{"compound": "HfPt2Cu", "space_group": "P4/mmm", "method": "DFT-r2SCAN", "density [g/cm³]": 16.90, "mean distance to the nearest neighbour [Å]": 2.779, "lattice constant a [Å]": 4.025, "lattice constant c [Å]": 3.834, "mean distance from the Cu site to its 12 nearest neighbours [Å]": 2.802}
{"compound": "GeSi2C3", "space_group": "Cm", "system": "-1% biaxial strain in the (001) plane", "method": "DFT-HSE06", "calculated smallest direct gap [eV]": 2.776}
{"compound": "BaBiO2Br", "space_group": "I4mm", "method": "DFT-HSE06", "calculated band gap [eV]": 2.86}
{"compound": "CaPdO3", "space_group": "P63mc", "system": "on the lattice of BaPdO3", "method": "DFT-r2SCAN", "calculated band gap [eV]": 1.89}
{"compound": "CaZn2SnSi", "space_group": "I-4m2", "method": "DFT-PBEsol", "volume [Å³ per atom]": 20.3}
{"compound": "Cd4BeS4Se", "space_group": "R3m", "method": "DFT-PBEsol", "calculated band gap [eV]": 0.84}
{"compound": "Ag2CuGaF6", "space_group": "C2/m", "method": "DFT-r2SCAN", "remark": "doubtful", "hole mass (harmonic mean over directions) [m_e]": 3.733}
{"compound": "Na2LiSb", "space_group": "Fm-3m", "method": "DFT-HSE06", "remark": "doubtful: the cell and its end members may not have kept one structure", "energy of mixing from Li3Sb and Na3Sb in the Fm-3m structure [meV/atom]": 113.6}